Calculated properties

Ag(110) (Fm-3m)/MgGeAs2(110) (I-42d) / r2SCAN+rVV10 with HSE06 band edges (remark: this method failed a lab check: a barrier's change between two metals on one substrate) / barrier height ΦBn: 0.94 eV / barrier height ΦBp: 0.57 eV
Ti_Ni substitutional defect at the interface between NiSi(100) and Si(111), areal density 0.65 × 10¹⁴ cm⁻² / r2SCAN (remark: another sort of site lies lower; an idealized interface; this method failed its lab check) / ΔΦBn (doped − undoped): 0.02 eV
GaP(110) covered by Os / r2SCAN with HSE06 band edges (remark: this method failed a lab check: a barrier's change between two contacts on one III–V crystal; this method failed a lab check: a barrier's change between two nitrides or other such compounds on Si or Ge) / barrier height ΦBn: 0.95 eV / barrier height ΦBp: 1.29 eV
crystalline PtTc/ZrO2 interface, with 2 interfacial O atoms per nm² / r2SCAN with HSE06 band edges (remark: a learned potential made the glass; doubtful) / barrier height ΦBp: 2.963 eV
α-Ga2O3(11-20) covered by TaNi3 / r2SCAN / specific interface energy γi: 0.62 J m-2
Si(001) covered by HfSi2, with Sc segregated at the interface / r2SCAN / specific interface energy γi: 0.58 J m-2
1L SnS contacted by Cr(100) / r2SCAN+rVV10 with HSE06 band edges (remark: the sheet didn't stay whole; this method failed a lab check: a barrier's change between two contacts, against spectra) / barrier height ΦBn: 0.535 eV / barrier height ΦBp: 1.602 eV
Ti3AlN(111) (Pm-3m) grown on La2O3(0001) (P-3m1) / r2SCAN+rVV10 / shortest nearest-neighbor distance across the interface: 1.93 angstrom / potential step due to the interface dipole: 2.31 eV
CoAl on BAs(110) / r2SCAN with HSE06 band edges (remark: this method failed a lab check: a barrier's change between two contacts on one III–V crystal; this method failed a lab check: a barrier's change between two nitrides or other such compounds on Si or Ge) / barrier height ΦBn: 1.46 eV / barrier height ΦBp: 0.30 eV
TaV2 on 4H-SiC(000-1) / r2SCAN / specific interface energy γi: 0.59 J m-2
P63/mmc Ti3SiC2(0001) on R-3m KNdS2(0001) / r2SCAN+rVV10 with HSE06 band edges (remark: this method failed a lab check: a barrier's change between two metals on one substrate; 4f levels left out) / barrier height ΦBn: 2.77 eV / barrier height ΦBp: 0.31 eV
Mo0.5W0.5S2 on ZrS2 / r2SCAN+rVV10 with HSE06 band edges / conduction-band offset (Mo0.5W0.5S2 minus ZrS2): 0.960 eV
Amm2 BaTiO3(100) on Pm-3m PbTiO3(100) / r2SCAN+rVV10 / work of separation per unit area: 2.53 J m-2 / shortest nearest-neighbor distance across the interface: 2.02 angstrom / potential step due to the interface dipole: -3.27 eV
HfZrO4(001) (P-1) [baddeleyite (001)]/TlAgTe(100) (Pnma) interface / r2SCAN+rVV10 with HSE06 band edges / valence-band offset (HfZrO4 minus TlAgTe): -3.09 eV / conduction-band offset (HfZrO4 minus TlAgTe): 1.40 eV
Cr(111) (Im-3m) grown on CuS(0001) (P63/mmc) / r2SCAN+rVV10 / work of separation per unit area: 3.55 J m-2 / shortest nearest-neighbor distance across the interface: 2.33 angstrom / contact potential difference Φ(Cr) − Φ(CuS): 0.11 eV
amorphous Ti0.6Ga0.4O1.31N0.33 on 4H-SiC / r2SCAN with hybrid band edges (remark: a learned potential made the glass; this method failed a lab check: barrier for electrons) / CBO (Ti0.6Ga0.4O1.31N0.33 relative to 4H-SiC): -0.319 eV